crystal & symmetry & method & remark & formation energy [eV/atom] & experiment \\
\hline
SnHg$_{2}$STe$_{2}$ & P3m1 & vdW-DF-cx & - & -0.24 & - \\
LiFeSe$_{2}$ & I-42d & MACE-MPA-0 (machine-learned potential) & not the ground state & -0.49 & - \\
Hg$_{4}$ZnS$_{4}$Se & R3m & SevenNet-0 (machine-learned potential) & - & -0.25 & - \\
HfV$_{2}$NiSi$_{4}$ & Pm & r²SCAN & - & -0.40 & - \\
A15 trivanadium silicide & Pm-3n & MS-B86bl & - & -0.46 & formation enthalpy = -154.9 kJ/mol (cubic) \\
K$_{2}$Li$_{2}$MoO$_{4}$ & C2/m & HSE06 & doubtful: it includes the strain energy of another functional's geometry & -1.76 & - \\
Au$_{4}$Ag$_{4}$Cd & I4/mmm & MACE-MPA-0 (machine-learned potential) & - & -0.09 & - \\
MgRhNiIn & F-43m & GGA-PBEsol & - & -0.35 & - \\
Sr$_{2}$NH (strontium nitride hydride) & Fd-3m & vdW-DF-cx & doubtful: it includes the strain energy of another functional's geometry & -0.97 & - \\
Hf4ZrAg5 & P4/mmm & vdW-DF3-opt1 & - & 0.00 & - \\
Mo$_{5}$WRu$_{4}$ & P4/mmm & r²SCAN & - & 0.25 & - \\
Y$_{4}$Ir$_{3}$Au & P4/mmm & r²SCAN-L & - & -0.90 & - \\
Pd$_{4}$CoNi$_{4}$ & I4/mmm & HSE06 & doubtful: it includes the strain energy of another functional's geometry & -0.22 & - \\
Ni$_{4}$Rh$_{5}$Cu & P4/mmm & MACE-MPA-0 (machine-learned potential) & - & 0.06 & - \\
BaTiRuO6 & P-31c & optPBE-vdW & doubtful: it includes the strain energy of another functional's geometry & -2.31 & - \\
Zr$_{2}$Si$_{3}$C$_{2}$Ge$_{3}$ & R3m & MS2 & doubtful: it includes the strain energy of another functional's geometry & 0.24 & - \\
FeV$_{2}$Si$_{2}$ & P4/mbm & r²SCAN+rVV10 & - & -0.40 & - \\
Cs$_{3}$RbS$_{2}$ & P-4m2 & r²SCAN+rVV10 & - & -1.29 & - \\
TaZr2TiN2 & Amm2 & GGA-PBEsol & - & -1.31 & - \\
CBrN & R3m & SevenNet-0+D3(BJ) (machine-learned potential) & - & 0.33 & CBrN (Pmmn): formation enthalpy = 33.58 kcal/mol (298 K) \\
Co$_{2}$Pd$_{2}$GeSi & P4mm & WC & doubtful: it includes the strain energy of another functional's geometry & -0.12 & - \\
Ir$_{3}$Te$_{2}$ & R32 & r²SCAN & - & 0.15 & - \\
Cu$_{4}$LiAl & C2/m & GGA-PBEsol & - & -0.12 & - \\
MgZn$_{3}$Se$_{2}$Te$_{2}$ & Pmm2 & GGA-PBEsol & - & -0.63 & - \\
In$_{3}$Ga$_{2}$BP$_{6}$ & P3m1 & PET-OMAD-S (machine-learned potential) & - & -0.10 & - \\
C$_{2}$Cl$_{4}$N$_{3}$P & Cmcm & r²SCAN+D3(BJ) & - & -0.30 & - \\
MgSc$_{2}$ZrO & P4/mmm & HSE06 & doubtful: it includes the strain energy of another functional's geometry & -1.20 & - \\
RaSrCaFeS6 & F-43m & r²SCAN+rVV10 & - & -1.39 & - \\
CsClF2 & P63/mmc & WC & - & -1.74 & - \\
Rb2MoF6 & P-3m1 & r²SCAN & - & -2.98 & - \\
La3AuO6 & P2/m & r²SCAN & - & -2.98 & - \\
Ba$_{2}$Pt$_{2}$Pd$_{2}$Sb$_{3}$ & I-4m2 & r²SCAN & - & -0.85 & - \\